DFT results

r²SCAN gives CrRh₄Ga₃ (R3̄m, rhombohedral) a principal EFG component Vzz at the Cr site of 2.49 ×10²¹ V/m², a chromium electric field gradient (EFG) asymmetry parameter of 0.14, a Cr quadrupolar coupling constant CQ (absolute value) of 9.02 MHz and a highest NQR transition frequency for Cr of 4.52 MHz.
r²SCAN gives Y₆PdAg₅ (Cmmm, orthorhombic) a principal EFG component Vzz at the Pd site of 0.71 ×10²¹ V/m², a palladium electric field gradient (EFG) asymmetry parameter of 0.01, a Pd quadrupolar coupling constant CQ (absolute value) of 11.3 MHz and a highest NQR transition frequency for Pd of 3.39 MHz.